Within ωB97M-V/SMD//B3LYP-D4, the first transition state in the aqueous cleavage of the Si-N bond of Si(OSi(OH)3)(OH)2-NHSiH3 (a cluster model of nitride with silica on it) by HO2⁻ (keeping its O-O bond) (3 further explicit waters, etchant at 1 mol/L, associative path; at this point: Si-O forms) is found to have a WBI of the Si–N bond to the leaving group of 0.76, an intrinsic atomic orbital partial charge on the central silicon atom of 1.87 e, an IAO partial charge of the leaving nitrogen atom of -1.20 e and a Wiberg bond order of the Si–O bond being formed of 0.16.
the third intermediate in the aqueous cleavage of the Si-N bond of Si(NH2)(OH)2-NHSiH3 (a cluster model of silicon nitride) by water (helped by NH3) (3 further explicit waters, etchant at 1 mol/L, associative path; at this point: adduct) was studied in ωB97M-V/SMD//B3LYP-D4, where its WBI of the Si–N bond to the leaving group equals 0.44, its intrinsic atomic orbital partial charge on the central silicon atom equals 1.82 e and its IAO partial charge of the leaving nitrogen atom equals -0.94 e.
Within ωB97M-V/SMD//B3LYP-D4, the second intermediate (Int2) for OH⁻ attack on SiF3-N(CH3)SiH3 (a cluster representing SiCN) leading to Si–N bond rupture in water (3 further explicit waters, etchant at 1 mol/L, associative path; at this point: adduct) is found to have a WBI of the Si–N bond to the leaving group of 0.40, an intrinsic atomic orbital partial charge on the central silicon atom of 1.98 e, an IAO partial charge of the leaving nitrogen atom of -0.80 e and a Si–O Wiberg index for the newly created bond of 0.85.
the second intermediate (INT2) in Si-N bond cleavage by HF2⁻(aq) in silicon nitride represented by the cluster Si(NH2)2(OH)-NHSiH3 (4 further explicit waters, etchant at 1 mol/L, associative path; at this point: adduct) was studied in ωB97M-V/SMD//B3LYP-D4, where its WBI of the Si–N bond to the leaving group equals 0.44, its intrinsic atomic orbital partial charge on the central silicon atom equals 1.83 e, its IAO partial charge of the leaving nitrogen atom equals -0.97 e and its Si–F Wiberg index for the newly created bond equals 0.50.
Within ωB97M-V/SMD//B3LYP-D4, the first transition state in the aqueous cleavage of the Si-N bond of Si(OSi(OH)3)(OH)2-NHSiH3 (a cluster model of nitride with silica on it) by HF with HCl (3 further explicit waters, etchant at 1 mol/L, its parts already together, associative path; at this point: Si-F forms and H transfer) is found to have a WBI of the Si–N bond to the leaving group of 0.51, an intrinsic atomic orbital partial charge on the central silicon atom of 1.90 e, an IAO partial charge of the leaving nitrogen atom of -0.95 e and a Wiberg bond order of the Si–F bond being formed of 0.18.
the first intermediate in the aqueous cleavage of the Si-N bond of SiF3-NHSiH3 (a cluster model of silicon nitride) by acid hydrolysis with H3O⁺ (4 further explicit waters, etchant at 1 mol/L, associative path; at this point: adduct) was studied in ωB97M-V/SMD//B3LYP-D4, where its WBI of the Si–N bond to the leaving group equals 0.73, its intrinsic atomic orbital partial charge on the central silicon atom equals 1.99 e, its IAO partial charge of the leaving nitrogen atom equals -1.18 e and its Si–O Wiberg index for the newly created bond equals 0.53.
Within ωB97M-V/SMD//B3LYP-D4, the fifth transition state in the aqueous cleavage of the Si-N bond of Si(NH2)2(OH)-N(SiH3)2 (a cluster model of silicon nitride) by two HF (3 further explicit waters, etchant at 1 mol/L, its parts already together, associative path; at this point: H transfer) is found to have a WBI of the Si–N bond to the leaving group of 0.41, an intrinsic atomic orbital partial charge on the central silicon atom of 1.84 e and an IAO partial charge of the leaving nitrogen atom of -1.08 e.
the first intermediate of Si-N bond rupture by H2O aided by H3PO4 in SiF3-NHBH2 (cluster representation of SiBN) in water (3 further explicit waters, etchant at 1 mol/L, associative path; at this point: adduct) was studied in ωB97M-V/SMD//B3LYP-D4, where its WBI of the Si–N bond to the leaving group equals 0.70, its intrinsic atomic orbital partial charge on the central silicon atom equals 2.00 e, its IAO partial charge of the leaving nitrogen atom equals -0.97 e and its Si–O Wiberg index for the newly created bond equals 0.55.
Within ωB97M-V/SMD//B3LYP-D4, the first intermediate of Si-N bond cleavage by OH⁻ in the silicon nitride cluster model SiF3-N(SiH3)2 in aqueous solution (4 further explicit waters, etchant at 1 mol/L, associative path; at this point: adduct) (remark: a structure keeps a stray imaginary mode) is found to have a WBI of the Si–N bond to the leaving group of 0.72, an intrinsic atomic orbital partial charge on the central silicon atom of 1.97 e, an IAO partial charge of the leaving nitrogen atom of -1.33 e and a Si–O Wiberg index for the newly created bond of 0.59.
the fifth transition state in the aqueous cleavage of the Si-N bond of Si(NH2)2(OH)-NHSiH3 (a cluster model of silicon nitride) by water (6 further explicit waters, in pure water, associative path; at this point: H transfer) was studied in ωB97M-V/SMD//B3LYP-D4, where its WBI of the Si–N bond to the leaving group equals 0.44, its intrinsic atomic orbital partial charge on the central silicon atom equals 1.76 e and its IAO partial charge of the leaving nitrogen atom equals -0.93 e.
the fourth intermediate in the aqueous cleavage of the Si-N bond of Si(NH2)(OH)2-N(SiH3)2 (a cluster model of silicon nitride) by two HF (3 further explicit waters, etchant at 1 mol/L, its parts already together, associative path; at this point: adduct) was studied in ωB97M-V/SMD//B3LYP-D4, where its WBI of the Si–N bond to the leaving group equals 0.42, its intrinsic atomic orbital partial charge on the central silicon atom equals 1.86 e and its IAO partial charge of the leaving nitrogen atom equals -1.09 e.
Within ωB97M-V/SMD//B3LYP-D4, the third transition state of HF2⁻ attack on the silicon nitride model cluster Si(NH2)2(OH)-NHSiH3 in aqueous solution (Si–N cleavage pathway) (1 further explicit water, etchant at 1 mol/L, associative path; at this point: H transfer) is found to have a WBI of the Si–N bond to the leaving group of 0.54, an intrinsic atomic orbital partial charge on the central silicon atom of 1.77 e and an IAO partial charge of the leaving nitrogen atom of -1.05 e.
Within ωB97M-V/SMD//B3LYP-D4, the fourth transition state in the aqueous cleavage of the Si-N bond of Si(OSiH3)2(NH2)-NHSiH3 (a cluster model of silicon oxynitride) by F⁻ with NH4⁺ (3 further explicit waters, etchant at 1 mol/L, its parts already together, associative path; at this point: H transfer) is found to have a WBI of the Si–N bond to the leaving group of 0.65, an intrinsic atomic orbital partial charge on the central silicon atom of 1.79 e and an IAO partial charge of the leaving nitrogen atom of -1.19 e.
Within ωB97M-V/SMD//B3LYP-D4, TS3 of the aqueous SiF3-N(SiH3)2 + HF reaction (Si–N cleavage, cluster model of SiN_x) (2 further explicit waters, etchant at 1 mol/L, associative path; at this point: Si-O forms) is found to have a WBI of the Si–N bond to the leaving group of 0.47, an intrinsic atomic orbital partial charge on the central silicon atom of 2.04 e, an IAO partial charge of the leaving nitrogen atom of -1.11 e and a Wiberg bond order of the Si–O bond being formed of 0.05.
Within ωB97M-V/SMD//B3LYP-D4, the third intermediate in the aqueous cleavage of the Si-N bond of Si(NH2)2(OH)-NH2 (a cluster model of silicon nitride) by F⁻ (3 further explicit waters, etchant at 1 mol/L, associative path; at this point: adduct) is found to have a WBI of the Si–N bond to the leaving group of 0.73, an intrinsic atomic orbital partial charge on the central silicon atom of 1.80 e, an IAO partial charge of the leaving nitrogen atom of -1.02 e and a Si–F Wiberg index for the newly created bond of 0.48.
the third intermediate in the aqueous cleavage of the Si-N bond of Si(OH)3-NH2 (a cluster model of silicon nitride) by OH⁻ (2 further explicit waters, etchant at 1 mol/L, associative path; at this point: adduct) was studied in ωB97M-V/SMD//B3LYP-D4, where its WBI of the Si–N bond to the leaving group equals 0.34, its intrinsic atomic orbital partial charge on the central silicon atom equals 1.82 e and its IAO partial charge of the leaving nitrogen atom equals -0.76 e.